First-principles data

compound	system	theory	remark	result
amorphous InGaZnO4 with a low mass density of 5.24 g cm⁻³	O atom (bonded to 1 In and 3 Zn; 3.56 Å from the defect) at an O vacancy (charge +2; the missing O was bonded to 1 In, 1 Ga and 1 Zn; nearest metals In at 2.3 Å, Zn at 2.4 Å, Ga at 2.8 Å, In at 3.1 Å and Ga at 3.4 Å)	r²SCAN	such values missed their lab check; a learned potential made the glass	¹⁷O C_Q 3.44 MHz; EFG asymmetry parameter η 0.29
amorphous ternary oxide containing indium and gallium in a mole ratio of 2 to 1	O atom (bonded to 3 In and 1 Ga at 2.06 to 2.13 Å), defect-free quenched configuration #2	r²SCAN	such values missed their lab check; a learned potential made the glass	¹⁷O C_Q 1.27 MHz; EFG asymmetry parameter η 0.28
amorphous Ga-Zn oxide (Ga:Zn = 1:1)	O atom (bonded to 2 Ga and 1 Zn at 1.83 to 1.96 Å), defect-free, quenched sample 1	HSE06 on r²SCAN geometries	such values missed their lab check; a learned potential made the glass	¹⁷O C_Q 5.49 MHz
amorphous phase of In-Ga-Zn-O with 1:1:4 cation stoichiometry	O atom (bonded to 1 Ga and 3 Zn at 1.90 to 2.08 Å), defect-free quenched configuration #4	HSE06 on r²SCAN geometries	such values missed their lab check; a learned potential made the glass	¹⁷O C_Q -3.72 MHz
amorphous phase of In-Ga-Zn-O with 2:1:1 cation stoichiometry	O atom (bonded to 2 In and 1 Zn at 1.96 to 2.09 Å), defect-free quenched configuration #4	LAK on r²SCAN geometries	such values missed their lab check; a learned potential made the glass	¹⁷O C_Q 4.87 MHz
amorphous In-Ga-Zn oxide (In:Ga:Zn = 1:3:2)	O atom (bonded to 1 In, 2 Ga and 1 Zn at 1.86 to 2.20 Å), defect-free, quenched sample 2	LAK on r²SCAN geometries	such values missed their lab check; a learned potential made the glass	¹⁷O C_Q -3.09 MHz
amorphous In-Ga-Zn oxide (In:Ga:Zn = 3:1:1)	O atom (bonded to 3 In at 2.05 to 2.11 Å), defect-free, quenched sample 1	r²SCAN with semicore states	such values missed their lab check; a learned potential made the glass	¹⁷O C_Q 6.07 MHz
amorphous phase of In-Ga-Zn-O with 10:1:1 cation stoichiometry	O atom (bonded to 3 In at 2.06 to 2.13 Å), defect-free quenched configuration #1	LAK on r²SCAN geometries	such values missed their lab check; a learned potential made the glass	¹⁷O C_Q 4.09 MHz